Zr3Ti2Co3 (space group Cmcm) | r²SCAN | Zr 4d electron count per atom (filled states) 3.2 | centroid of the occupied Zr 4d PDOS (E_F = 0) -1.92 eV | Ti 3d electron count per atom (filled states) 2.9 | centroid of the occupied Ti 3d PDOS (E_F = 0) -1.93 eV | Co 3d electron count per atom (filled states) 7.9 | centroid of the occupied Co 3d PDOS (E_F = 0) -2.17 eV
orthorhombic Ga5Y2Zn3 (space group Ibam) | r²SCAN | Y 4d electron count per atom (filled states) 2.3 | centroid of the occupied Y 4d PDOS (E_F = 0) -2.68 eV | Zn 3d electron count per atom (filled states) 9.9 | centroid of the occupied Zn 3d PDOS (E_F = 0) -8.13 eV | Ga 4s electron count per atom (filled states) 1.2 | centroid of the occupied Ga 4s PDOS (E_F = 0) -7.22 eV
triclinic C14H16O4S (space group P-1) | r2SCAN+rVV10 | S 3p electron count per atom (filled states) 3.8 | centroid of the occupied S 3p PDOS (E_VBM = 0) -3.31 eV
tetragonal Ir3RuSi4Th2 (space group P-4m2) | r²SCAN | Ir 5d electron count per atom (filled states) 8.0 | centroid of the occupied Ir 5d PDOS (E_F = 0) -3.43 eV | Si 3p electron count per atom (filled states) 2.7 | centroid of the occupied Si 3p PDOS (E_F = 0) -3.97 eV
Zn4GaSn (space group F-43m) | r²SCAN | Sn 5s electron count per atom (filled states) 1.8 | centroid of the occupied Sn 5s PDOS (E_F = 0) -6.93 eV | Sn 5p electron count per atom (filled states) 3.1 | centroid of the occupied Sn 5p PDOS (E_F = 0) -3.97 eV
orthorhombic At2Bi3LiO4 (space group Amm2) | r²SCAN | At 6p electron count per atom (filled states) 5.4 | centroid of the occupied At 6p PDOS (E_VBM = 0) -1.77 eV
orthorhombic K2Na3P3Si (space group Pnma) | r2SCAN+rVV10 | K 3p electron count per atom (filled states) 6.0 | centroid of the occupied K 3p PDOS (E_VBM = 0) -14.33 eV | Si 3p electron count per atom (filled states) 2.6 | P 3p electron count per atom (filled states) 4.4 | centroid of the occupied P 3p PDOS (E_VBM = 0) -1.47 eV
cubic Al17Cr12 (space group I-43m) | r²SCAN | Cr 3d electron count per atom (filled states) 5.1 | centroid of the occupied Cr 3d PDOS (E_F = 0) -2.08 eV | Al 3p electron count per atom (filled states) 2.2 | centroid of the occupied Al 3p PDOS (E_F = 0) -3.73 eV
tetragonal Sc4SrZn5 (space group P4/mmm) | r²SCAN | Sc 3d electron count per atom (filled states) 2.2 | centroid of the occupied Sc 3d PDOS (E_F = 0) -1.52 eV | Zn 3d electron count per atom (filled states) 9.9 | centroid of the occupied Zn 3d PDOS (E_F = 0) -7.22 eV
monoclinic AsCa2MnO6 (space group P2_1/m) | r2SCAN+U | Mn 3d electron count per atom (filled states) 4.9 | centroid of the occupied Mn 3d PDOS (E_VBM = 0) -3.38 eV | As 4s electron count per atom (filled states) 0.6 | centroid of the occupied As 4s PDOS (E_VBM = 0) -9.78 eV | As 4p electron count per atom (filled states) 1.2 | centroid of the occupied As 4p PDOS (E_VBM = 0) -5.95 eV
tetragonal GeLa2Zn7 (space group P-4m2) | r²SCAN | Ge 4s electron count per atom (filled states) 1.6 | centroid of the occupied Ge 4s PDOS (E_F = 0) -8.62 eV | Ge 4p electron count per atom (filled states) 3.6 | centroid of the occupied Ge 4p PDOS (E_F = 0) -2.98 eV
rhombohedral CoCu2S8Sn3 (space group R-3m) | r²SCAN | Sn 5p electron count per atom (filled states) 2.0 | S 3p electron count per atom (filled states) 4.7 | centroid of the occupied S 3p PDOS (E_F = 0) -4.02 eV
monoclinic CSSc4Te2 (space group P2/m) | r²SCAN | Te 5p electron count per atom (filled states) 4.7 | centroid of the occupied Te 5p PDOS (E_F = 0) -3.61 eV | S 3p electron count per atom (filled states) 4.8 | centroid of the occupied S 3p PDOS (E_F = 0) -5.34 eV
Na3Pb2US6 (space group C2/m) | r²SCAN | S 3p electron count per atom (filled states) 4.7 | centroid of the occupied S 3p PDOS (E_VBM = 0) -1.87 eV
monoclinic IKO6Pb2 (space group P2_1/c) | r²SCAN | I 5p electron count per atom (filled states) 1.4 | centroid of the occupied I 5p PDOS (E_VBM = 0) -5.85 eV | O 2p electron count per atom (filled states) 5.0 | centroid of the occupied O 2p PDOS (E_VBM = 0) -2.29 eV
Sr8Cu8O17 (space group C2/m) | r²SCAN | Cu 3d electron count per atom (filled states) 9.2 | centroid of the occupied Cu 3d PDOS (E_F = 0) -2.90 eV | O 2p electron count per atom (filled states) 5.2 | centroid of the occupied O 2p PDOS (E_F = 0) -2.86 eV